DFT (r2SCAN) gives an Al–Si defect pair (AlGe–SiGe) in rutile GeO2 (charge -1, C2v symmetry, atom: the defect's Si, with 6 O as neighbours) a highest local vibrational mode (LVM) frequency with only this atom allowed to move of 569 1/cm, a second-highest vibrational wavenumber from the single-atom partial Hessian (all other atoms frozen) of 501 1/cm and a single-atom vibrational frequency in the softest direction with all other atoms frozen of 407 1/cm.
r2SCAN + T-matrix and Boltzmann transport predicts that an Er dopant on a Zn site (ErZn) in ZnInGaO4 (zinc indium gallium oxide) (R3m, rhombohedral) (ordered host, 1×10²⁰ defects per cm³ in charge state +1, excluding free-carrier scattering) (remark: this method missed its lab check on dopants that give free carriers; the real, disordered material conducts heat much less well) has an average mass-only phonon-defect scattering rate at 1.5 THz of 2.6 ns⁻¹.
DFT (r2SCAN) predicts that one impact of a neutral 25 eV Ar atom on bare Si(100) p(2x2) slab with tilted dimers (incident at 55° from the normal, on a line that passes 0.80 Å from Si at the top and 1.31 Å from Si 1.4 Å below the top, slab at 0 K, at the moment of the greatest force on the projectile) (remark: not checked against measurements; one trajectory, not a mean) has a potential energy change ΔE_pot from the resting slab and far-off projectile of 6.99 eV.
r2SCAN + defect scattering theory gives off-center Cl on Y's site in YSi (Cmcm) (remark: not checked against measurements) a Δρ0,avg/c in the dilute limit of 89.9 μΩ cm per at.%, a specific residual resistivity along the a axis (dilute limit) of 162 μΩ cm per at.%, a b-axis residual resistivity per atomic percent in the dilute limit of 87.7 μΩ cm per at.% and an out-of-plane (c-axis) residual resistivity per at.%, dilute limit of 20.2 μΩ cm per at.%.
binary-encounter-Bethe (BEB) theory on G0W0 levels//ωB97X-D3(BJ) predicts that gaseous IrCl3(OH) (name: trichloro(hydroxo)iridium) (remark: not checked against measurements) has a Maxwellian electron-impact ionization rate coefficient at Te = 2 eV of 3.3e-16 m³/s, a Maxwellian electron-impact ionization rate coefficient at Te = 3 eV of 3.1e-15 m³/s, a Maxwellian electron-impact ionization rate coefficient at Te = 5 eV of 2.2e-14 m³/s and a Maxwellian electron-impact ionization rate coefficient at Te = 10 eV of 1.2e-13 m³/s.
hybrid DFT (HSE06) gives Au on Si's site near the interface of pseudomorphic Si0.75Ge0.25 on Si(001) (distance from interface 1 into Si0.75Ge0.25 = 2.1 Å, 4 bonds to Si) (remark: one site in one model) a disproportionation energy U_eff for 2 D^q → D^(q+1) + D^(q−1), q = 0 of 0.27 eV and a disproportionation energy U_eff for 2 D^q → D^(q+1) + D^(q−1), q = -1 of 0.58 eV.
B3LYP-D4/C-PCM predicts that the first intermediate in the aqueous oxidation of the Si-H bond of SiF3-H by ClO⁻ (3 further explicit waters, etchant at 1 mol/L, multistep oxidation; at this point: adduct) has a distance between the central Si and the leaving H of 1.478 Å, a Si-O bond length (entering group) of 1.815 Å and an entering group–reaction centre–leaving group bond angle of 81 degrees.
optB88-vdW//rev-vdW-DF2 gives HCOOH* → HCOO* + H* on Ir(211) precovered with 1.8 CH2CHCH2/nm² (surface cell area 1.09 nm²) (remark: not checked against measurements) an energy change of the surface reaction, each species adsorbed on its own of -1.16 eV.
hybrid DFT (HSE06) predicts that indium interstitial near the heterointerface of an amorphous HfO2 film on amorphous In3GaZn2O8 (5.3 Å into the amorphous HfO2 from interface 1, bonded to 6 O at charge +3, bonded to 1 Hf + 4 O at charge +1) (remark: one site in one model; the defect moves or rebonds away from this site) has a spin-only total magnetic moment of the supercell, charge state +1 of 0.00 μ_B, a distance from the In atom to its nearest bonded neighbor, O, in the +1 charge state of 2.136 Å and an IAO partial charge on In (charge state +1) of 0.43 e.
HSE06 on r2SCAN geometries gives an O atom (of a hydroxyl; neighbours In at 2.08 Å (which has 6 O), In at 2.13 Å (6 O), Zn at 2.15 Å (5 O); H at 1.005 Å; 1.01 Å from the defect) at interstitial H (charge +1; as a hydroxyl; nearest metals In at 2.5 Å, Ga at 2.5 Å, In at 2.6 Å, In at 2.7 Å and Zn at 2.8 Å) in a-InGaZnO (In:Ga:Zn = 3:1:2) (remark: such values missed their lab check; a learned potential made the glass) a ¹⁷O QCC (C_Q) of -4.27 MHz and a η (EFG) of 0.64.
DFT (PBEsol) gives a La dopant on an In site (LaIn) in bixbyite In2O3 (+2 charge state, on the C2 indium site) a nearest-neighbor La–O distance (2 O atoms) of 2.31 Å, a La–O distance (3rd to 4th nearest O atoms) of 2.32 Å and a La–O distance (5th to 6th nearest O atoms) of 2.34 Å.
r2SCAN+rVV10//rev-vdW-DF2 predicts that SiHCl3 on Co/Si-terminated CoSi(100) in the presence of preadsorbed PF3 (4.3 × 10¹⁴ cm⁻²) (surface cell area 1.17 nm²) (remark: the same calculation in rev-vdW-DF2 missed its lab check on clean surfaces; an adsorbed state may be short-lived; the slab's lower magnetic state isn't used) has a ΔE_ads (negative for stable adsorption) of -0.77 eV.
PBE0-D3(BJ)/SMD//B3LYP-D4 gives aqueous Si-O scission with OH⁻ as the etching species (SiF3-OSiH3 cluster for SiO2) (no added explicit waters, c(etchant) = 1 mol dm⁻³, via an associative pathway) (remark: this method missed its lab check; no saddle was found, so a constrained structure stands in for it; with so few waters the separated reactants lie too high, so the etchant seems too reactive) a G_rel of the 1st TS (forming Si–O bond, 25 °C, zero at separated reactants) of 20.7 kJ mol⁻¹.
DFT-LDA predicts that rock-salt MgO with 2 Al in place of Mg and 2 N in place of O in a 16 f.u. cell (lowest arrangement found, stress-free, space group Fmmm, pseudocubic axes a ≤ b ≤ c) (remark: the same calculation in PBEsol on the r2SCAN+rVV10 structure missed its lab check) has an a-axis high-frequency permittivity ε∞ of 3.36, a bb component of the electronic dielectric tensor of 3.36 and a high-frequency relative permittivity parallel to the c axis of 3.33.
r2SCAN on r2SCAN+rVV10 geometries predicts that a surface O atom (bonded to H and Hf, and to Hf of the adsorbate; donating an H bond to O; 2.7 Å below the adsorbate-free surface's top heavy atom) beside the adsorbed product of the step O-H* + O-HfCl3* → (O)2HfCl2* + HCl (earlier: HfCl4 binds at O-H and loses Cl as HCl) on amorphous HfO2 with 6.7 OH per nm² (coverage 0.84 per nm²) (remark: one small patch, and a learned potential made the glass; the product may have lower forms) has a ground-state partial charge on O from Bader analysis of -1.30 e and a QTAIM charge of O in the presence of the core hole, including the hole's charge of -0.86 e.
HSE06 on r2SCAN+rVV10 geometries predicts that tetragonal (P42/nmc) ZrO2 with Sc on 12.5% of the cation sites and W on 6.25% of the cation sites (stress-free, one quasi-random Zr26Sc4W2O64 cell) (remark: not checked against measurements) has a calculated energy band gap (counting any defect levels) of 4.40 eV.
RPBE on r2SCAN+rVV10 geometries gives lone Zr atom on a substrate-free pristine 1T-PtS2 single layer (remark: the same calculation in r2SCAN+rVV10 missed its lab check; may not be converged) a relative energy of the permeation transition state (reference: isolated atom) of -4.37 eV.
DFT (r2SCAN) gives an O atom (bonded to 2 Ga and 1 Zn; 3.24 Å from the defect) at an O vacancy holding one H (charge -1; as H on metal; the missing O was bonded to 2 Ga and 1 Zn; nearest metals Ga at 1.4 Å, Ga at 2.1 Å, Zn at 2.6 Å, Ga at 2.9 Å and Ga at 3.1 Å) in a-InGaZnO (In:Ga:Zn = 1:2:1) (remark: not checked against measurements; a learned potential made the glass; it may ionize in a larger cell; metals trap two of the electrons, and in HSE06 such forms are almost never as stable as charge +1; without the cell's charged background, about 0.2 eV higher per unit of positive charge; with the core hole its sign may differ) a ΔEB(O 1s, initial state) with respect to the pristine-film O average of -0.07 eV and a ΔEB(O 1s, initial state) with respect to the same site in the defect-free cell of 0.05 eV.
DFT (PBEsol) gives Ba-site co-substituted BaZrO3 perovskite (1 La + 1 Na, 8-f.u. cell) (minimum-energy arrangement found, unstressed, SG P-4m2, axes of the pseudocubic cell labeled a ≤ b ≤ c, single domain, T = 0 K, fixed strain) (remark: the same calculation in r2SCAN+rVV10 missed its lab check) an average static dielectric constant of 57.9, a static relative permittivity along the a axis of 54.1, a static relative permittivity along the b axis of 54.1 and a static εr along c of 65.5.
r2SCAN+rVV10 gives a slab model of the orthorhombic Pca21 Hf0.5Zr0.5O2 (101) surface (free-standing, 8 cation layers) (Ps along c, interleaved Hf and Zr atomic layers, double-sided HF adsorption, 3 per side per 37 Å² cell) (remark: not checked against measurements; it may have no barrier to the lower form; sensitive to the arrangement of H; only metastable) an E_vac at the face with positive polarisation charge referenced to E_vac at the face with negative polarisation charge of -2.49 eV.
harmonic transition-state theory on optB88-vdW//rev-vdW-DF2 predicts that the reaction IrCl(CO)3* → IrCl(CO)2* + CO* on Si-terminated IrSi(011) (axes b < a < c) precovered with 3.8 N(CH3)2 per nm² (surface cell area 1.57 nm²) (remark: the same calculation in rev-vdW-DF2 missed its lab check on clean surfaces' barriers; the saddle has no imaginary mode on a rigid slab; any barrier to entering the layer is left out; may be too fast, as any rise to the separated fragments isn't counted) has a log10 of the unblocked reaction probability per gas-surface encounter at 300 °C (no blocking by the layer) of 0.0.
HSE06-D3(BJ)//r2SCAN+rVV10 gives the reaction O-H* + Zr(MeCp)2Me(OMe) → O-Zr(MeCp)2(OMe)* + CH4 (first ligand exchange) on monoclinic ZrO2(-111) hydroxylated to 4.5 bridging OH/nm² (1.33 nm² supercell) (remark: r2SCAN+rVV10 missed its lab check on barriers) an activation energy Ea measured from the adsorbed state of 0.70 eV, a saddle-point energy relative to the reactant asymptote of -1.35 eV, a reverse barrier height measured from the adsorbed product state of 1.97 eV and an overall ΔE‡ including the desorption step (greatest rise from any state to any that follows it) of 0.70 eV.
PBEsol with a finer k-mesh on r2SCAN+rVV10 geometries gives a shorted capacitor of polar (Pca21) HfO2 (001) between N-ended VN(111) electrodes (8 cation planes thick, rock-salt VN strained to fit the film, abrupt single-domain model, polarization counted from cubic fluorite) (remark: the same calculation in HSE06 missed its lab check; an electrode reconstructed) a Φp (P pointing toward the interface) of 0.49 eV.
hybrid DFT (HSE06) predicts that Mg on Ga's site next to interstitial H in zinc-blende GaAs (F-43m) (charge -1, spin 1/2, about Cs symmetry, nucleus: Mg with 1 H at 2.08 Å and 4 As at 2.53 to 2.58 Å, part of the defect, 2.08 Å from the atom with the most spin) (remark: this charge is never the stable one; not fully relaxed) has a magnesium-25 quadrupole coupling constant eQV_zz/h of 4.38 MHz, a quadrupole asymmetry parameter of 0.16, a spin density integrated over the atom's Voronoi cell of 0.030 electrons, a local s-channel spin population (PAW-sphere projection) of 0.001 electrons and a d contribution to the site's PAW-sphere spin magnetisation of 0.003 electrons.